First-principles data

| compound | symmetry | system | method | remark | result | measured |
|---|---|---|---|---|---|---|
| chlorargyrite (silver chloride) | - | - | GW (G0W0 from HSE06) | - | calculated energy band gap 2.87 eV | band gap 3.2 eV (rock-salt, 300 K, indirect) |
| YSeCl | F$\bar{4}$3m | - | GGA-PBEsol | - | m$_{e}$* 0.71 mₑ | - |
| Ba2LaRuO6 | P-1 | at 8 GPa | GGA-PBEsol | not the ground state; doubtful: the gap is so narrow that the bands may be crossed or inverted | calculated energy band gap 0.05 eV | - |
| Ni$_{2}$PtMn | P4/mmm | - | SCAN | - | magnetic moment per atom 1.37 μB/atom | - |
| NbTa$_{2}$AsP$_{2}$ | Amm2 | - | HSE12s | - | cell volume per atom 16.1 Å³/atom | - |
| Mo$_{4}$WNb | Cmmm | - | HSE | - | compression modulus 279 GPa | - |
| In2B3P5 | Imm2 | - | DFT-LDA | - | density of electronic states g(E) within roughly 0.2 eV on either side of the Fermi level 0.082 states/eV per atom | - |
| SrZrAs2O8 | C2/m | - | HSE06+BSE | - | binding energy E$_{bind}$ of the lowest momentum-direct exciton 0.900 eV; lowest dipole-allowed exciton energy 4.581 eV; n at 589 nm including e–h interaction 1.885 | - |